clean p(2×2)-reconstructed Si(100) surface with asymmetric (buckled) dimers after uptake of 6.8 HF/nm², removal of one surface atom as SiF2(g), 1.18 nm² surface cell by HSE06//r2SCAN+rVV10 (remark: not checked against measurements; a rebuilt layer, which a real surface needn't reach; an upper bound) -> E$_{rem}$, lowest value among the sites found, any ligands sourced from the surface 2.06 eV
initially clean Al(100) after adsorption of 6.3 O atoms per nm², removal of one surface atom as Al(g), 1.27 nm² surface cell by RPBE//r2SCAN+rVV10 (remark: not checked against measurements; a rebuilt layer, which a real surface needn't reach; an upper bound) -> E$_{rem}$, lowest value among the sites found, any ligands sourced from the surface 3.64 eV